Calculated properties

* reaction of adsorbed Co(tmeda)Cl₂ with adsorbed SiH₃ to give adsorbed Co(tmeda)Cl and adsorbed SiH₃Cl on Co/Si-terminated CoSi₂(110), tmeda: tetramethylethylenediamine: harmonic transition-state theory on optB88-vdW//rev-vdW-DF2 (remark: the same calculation in rev-vdW-DF2 missed its lab check on barriers; only an estimate, as no saddle converged; further bonds break past the saddle) base-10 logarithm of the per-site forward rate constant in s⁻¹ at 200 °C and unit coverages 6.7, base-10 logarithm of the per-site forward rate constant in s⁻¹ at 300 °C and unit coverages 7.8, base-10 logarithm of the per-site forward rate constant in s⁻¹ at 400 °C and unit coverages 8.7, log10 of the reverse rate constant in s⁻¹ at 300 °C, per site at unit coverages 8.5
* HCOOH(ads) → COOH(ads) + H(ads) on Rh(211) at a Cl precoverage of 5.6 nm⁻², 1.07 nm² cell: harmonic transition-state theory on RPBE//rev-vdW-DF2 (remark: the barrier may be too high, as the path starts above the reactants' lowest state; the reactant is unbound in this method, so this means little) log10 of the forward rate constant in s⁻¹ at 200 °C 4.4, log10 of the forward rate constant in s⁻¹ at 300 °C 5.7, log10 of the forward rate constant in s⁻¹ at 400 °C 6.7
* the reaction Ir(cod)(Cp)* → Ir(cyclo[CCHCHCHCH])(cod)* + H* on Ir(211) precovered with 7.7 NH per nm², 1.82 nm² cell, cod: 1,5-cyclooctadiene: harmonic transition-state theory on RPBE//rev-vdW-DF2 (remark: an adsorbate's ring lies on the surface, and has nearly left its metal; may be too fast, as any rise to the separated fragments isn't counted; the reactant is unbound in this method, so this means little) log10 of the forward rate constant in s⁻¹ at 200 °C 13.0, log10 of the forward rate constant in s⁻¹ at 300 °C 13.1, log10 of the forward rate constant in s⁻¹ at 400 °C 13.1
* MoOCl₄* + Al* → MoOCl₃* + AlCl* on Mo(321) predosed to 5.4 Al per nm², 1.11 nm² cell: harmonic transition-state theory on r2SCAN+rVV10//rev-vdW-DF2 (remark: the same calculation in rev-vdW-DF2 missed its lab check on clean surfaces' barriers; an adsorbed state may be short-lived; it may split as it lands; only an estimate, as no saddle converged; may be too fast, as any rise to the separated fragments isn't counted) base-10 logarithm of the per-site forward rate constant in s⁻¹ at 200 °C and unit coverages 8.3, base-10 logarithm of the per-site forward rate constant in s⁻¹ at 300 °C and unit coverages 9.1, base-10 logarithm of the per-site forward rate constant in s⁻¹ at 400 °C and unit coverages 9.6
* reaction Ru(chd)(CO)3* → Ru(chd)(CO)2* + CO* on Ru(10-15) precovered with 5.9 O per nm², 1.69 nm² cell, chd: 1,3-cyclohexadiene: harmonic transition-state theory on optB88-vdW//rev-vdW-DF2 (remark: the same calculation in rev-vdW-DF2 missed its lab check on clean surfaces' barriers; a ligand is bound by another atom than usual; the layer rearranges into a higher form than its reference, and a lower one may exist; an adsorbed state may be short-lived; the search may have missed a lower arrangement of the layer; may be too fast, as any rise to the separated fragments isn't counted) log10 of the forward rate constant in s⁻¹ at 200 °C 12.1, log10 of the forward rate constant in s⁻¹ at 300 °C 12.2, log10 of the forward rate constant in s⁻¹ at 400 °C 12.3
* reaction CCC* → C2* + C* on Al-terminated D023-ZrAl3(110): harmonic transition-state theory on r2SCAN+rVV10//rev-vdW-DF2 (remark: the same calculation in rev-vdW-DF2 missed its lab check on barriers; the surface itself rearranges) log10 of the forward rate constant in s⁻¹ at 200 °C -11.9, log10 of the forward rate constant in s⁻¹ at 300 °C -7.5, log10 of the forward rate constant in s⁻¹ at 400 °C -4.4, log10 of the reverse rate constant in s⁻¹ at 300 °C, per site at unit coverages 5.0
* splitting of an adsorbed CCHCHC molecule into 2 CHC adspecies on Al/Ru-terminated RuAl(110): harmonic transition-state theory on optB88-vdW//rev-vdW-DF2 (remark: the same calculation in rev-vdW-DF2 missed its lab check on barriers) log10 of the forward rate constant in s⁻¹ at 200 °C 1.1, log10 of the forward rate constant in s⁻¹ at 300 °C 3.2, log10 of the forward rate constant in s⁻¹ at 400 °C 4.8, log10 of the reverse rate constant in s⁻¹ at 300 °C, per site at unit coverages 6.0
* splitting of surface-bound SiH₃Cl into surface-bound SiH₃ and Cl on the Ni/Si-terminated (111) face of NiSi already carrying 8.6 CO adsorbates per square nanometer, 1.16 nm² cell: harmonic transition-state theory on optB88-vdW//rev-vdW-DF2 (remark: the same calculation in rev-vdW-DF2 missed its lab check on clean surfaces' barriers; the surface itself rearranges; the barrier may be too high, as the path starts above the reactants' lowest state; the layer rearranges into a higher form than its reference, and a lower one may exist) log10 of the forward rate constant in s⁻¹ at 200 °C -10.4, log10 of the forward rate constant in s⁻¹ at 300 °C -6.6, log10 of the forward rate constant in s⁻¹ at 400 °C -3.9
* reaction Al(N(CH3)2)(Me-amd)* → Al(Me-amd)* + N(CH3)2* on Al/Cu-terminated η2-CuAl(001) (axes b < c < a), Me-amd: N,N'-dimethylacetamidinate: harmonic transition-state theory on r2SCAN+rVV10//rev-vdW-DF2 (remark: the same calculation in rev-vdW-DF2 missed its lab check on barriers; the barrier may be too low, as DFT didn't follow the whole path) log10 of the forward rate constant in s⁻¹ at 200 °C -3.1, log10 of the forward rate constant in s⁻¹ at 300 °C -0.1, log10 of the forward rate constant in s⁻¹ at 400 °C 2.0, log10 of the reverse rate constant in s⁻¹ at 300 °C, per site at unit coverages 6.3